amorphous In-Ga oxide (In:Ga = 3:1), O atom (bonded to 4 In at 2.06 to 2.27 Å), defect-free, quenched sample 5
functional: r²SCAN
remark: such values missed their lab check; a learned potential made the glass
nuclear quadrupole coupling constant C_Q of ¹⁷O: -1.61 MHz
asymmetry ηQ of the quadrupole coupling tensor: 0.70

Ga2O3 in the amorphous phase, O atom (bonded to 4 Ga at 1.92 to 2.29 Å), defect-free, melt-quenched sample 7
functional: r²SCAN
remark: such values missed their lab check; a learned potential made the glass
nuclear quadrupole coupling constant C_Q of ¹⁷O: 3.99 MHz
asymmetry ηQ of the quadrupole coupling tensor: 0.49

amorphous oxide of Ga and Zn in the atomic ratio 1:1, O atom (bonded to 1 Ga and 3 Zn; 3.03 Å from the defect) at an O vacancy (charge +2; the missing O was bonded to 2 Ga and 2 Zn; nearest metals Ga at 2.2 Å, Zn at 2.4 Å, Zn at 2.5 Å, Ga at 2.6 Å and Ga at 3.2 Å)
functional: HSE06 on r2SCAN geometries
remark: such values missed their lab check; a learned potential made the glass
nuclear quadrupole coupling constant C_Q of ¹⁷O: 2.13 MHz

amorphous oxide of In and Ga in the atomic ratio 2:1, O atom (of a hydroxyl; neighbours In at 2.11 Å (which has 6 O), In at 2.14 Å (6 O), In at 2.35 Å (6 O); H at 0.975 Å; 0.97 Å from the defect) at interstitial H (charge -1; as a hydroxyl; nearest metals In at 2.4 Å, In at 2.5 Å, In at 2.5 Å, In at 2.6 Å and Ga at 3.0 Å)
functional: LAK on r2SCAN geometries
remark: such values missed their lab check; a learned potential made the glass; metals trap two of the electrons, and in HSE06 such forms are almost never as stable as charge +1; includes a lasting rearrangement of the glass
nuclear quadrupole coupling constant C_Q of ¹⁷O: -5.66 MHz
asymmetry ηQ of the quadrupole coupling tensor: 0.28

amorphous InGaZnO_x (In/Ga/Zn molar ratio 1/2/1), O atom (bonded to 1 In and 2 Ga at 1.84 to 2.39 Å), defect-free, melt-quenched sample 6
functional: HSE06 on r2SCAN geometries
remark: such values missed their lab check; a learned potential made the glass
nuclear quadrupole coupling constant C_Q of ¹⁷O: 5.59 MHz

a-InGaZnO4 cooled at a rate of 3 × 10¹² K/s, O atom (bonded to 2 In and 2 Ga; 3.97 Å from the defect) at an O vacancy holding one H (charge -1; as H on metal; the missing O was bonded to 2 In and 2 Zn; nearest metals In at 1.7 Å, Zn at 1.9 Å, In at 2.1 Å, Zn at 2.4 Å and Ga at 3.4 Å)
functional: LAK on r2SCAN geometries
remark: such values missed their lab check; a learned potential made the glass; it may ionize in a larger cell; metals trap two of the electrons, and in HSE06 such forms are almost never as stable as charge +1
nuclear quadrupole coupling constant C_Q of ¹⁷O: -2.42 MHz

amorphous InGaZnO_x (In/Ga/Zn molar ratio 2/1/3), O atom (bonded to 2 In and 2 Zn; 3.21 Å from the defect) at an O vacancy holding one H (charge -1; as H on metal; the missing O was bonded to 1 In and 3 Zn; nearest metals Zn at 2.0 Å, Zn at 2.2 Å, In at 2.2 Å, Zn at 2.4 Å and Zn at 3.2 Å)
functional: HSE06 on r2SCAN geometries
remark: such values missed their lab check; a learned potential made the glass; it may ionize in a larger cell; metals trap two of the electrons, and in HSE06 such forms are almost never as stable as charge +1
nuclear quadrupole coupling constant C_Q of ¹⁷O: 4.22 MHz

amorphous InGaZnO_x (In/Ga/Zn molar ratio 10/1/1), O atom (bonded to 3 In and 1 Zn at 2.03 to 2.23 Å), defect-free, melt-quenched sample 5
functional: r²SCAN
remark: such values missed their lab check; a learned potential made the glass; the sign means little, as η is near 1
nuclear quadrupole coupling constant C_Q of ¹⁷O: 2.62 MHz
asymmetry ηQ of the quadrupole coupling tensor: 0.96

amorphous InGaZnO_x (In/Ga/Zn molar ratio 4/1/1), O atom (neighbours In at 2.02 Å (which has 5 O), In at 2.13 Å (5 O), In at 2.15 Å (5 O); 3.08 Å from the defect) at interstitial H (charge -1; as H on metal; nearest metals Zn at 1.8 Å, In at 1.8 Å, Zn at 3.2 Å, Ga at 3.4 Å and Ga at 3.7 Å)
functional: r²SCAN
remark: such values missed their lab check; a learned potential made the glass; usually not the lowest form at this charge; includes a lasting rearrangement of the glass
nuclear quadrupole coupling constant C_Q of ¹⁷O: 5.63 MHz
asymmetry ηQ of the quadrupole coupling tensor: 0.33

amorphous oxide of Ga and Zn in the atomic ratio 2:1, O atom (bonded to 3 Ga; 1.93 Å from the defect) at interstitial H (charge +1; as a hydroxyl; nearest metals Zn at 2.3 Å, Ga at 2.4 Å, Ga at 2.9 Å, Zn at 3.0 Å and Ga at 3.1 Å)
functional: LAK on r2SCAN geometries
remark: such values missed their lab check; a learned potential made the glass; includes a lasting rearrangement of the glass
nuclear quadrupole coupling constant C_Q of ¹⁷O: 3.95 MHz

amorphous oxide of Ga and Zn in the atomic ratio 5:1, O atom (of a hydroxyl; neighbours Ga at 1.87 Å (which has 4 O), Zn at 2.01 Å (4 O), Zn at 2.19 Å (5 O); H at 1.027 Å; 1.03 Å from the defect) at interstitial H (charge -1; as a hydroxyl; nearest metals Ga at 2.4 Å, Zn at 2.5 Å, Zn at 2.5 Å, Ga at 2.6 Å and Ga at 2.7 Å)
functional: LAK on r2SCAN geometries
remark: such values missed their lab check; a learned potential made the glass; metals trap two of the electrons; includes a lasting rearrangement of the glass
nuclear quadrupole coupling constant C_Q of ¹⁷O: -3.53 MHz
asymmetry ηQ of the quadrupole coupling tensor: 0.43

amorphous oxide of In and Zn in the atomic ratio 1:2, O atom (bonded to 1 In and 3 Zn; 3.04 Å from the defect) at interstitial H (charge -1; as a hydroxyl; nearest metals Zn at 2.3 Å, Zn at 2.5 Å, In at 2.6 Å, In at 2.6 Å and In at 2.8 Å)
functional: LAK on r2SCAN geometries
remark: such values missed their lab check; a learned potential made the glass; it may ionize in a larger cell; metals trap two of the electrons, and in HSE06 such forms are almost never as stable as charge +1; includes a lasting rearrangement of the glass
nuclear quadrupole coupling constant C_Q of ¹⁷O: -1.90 MHz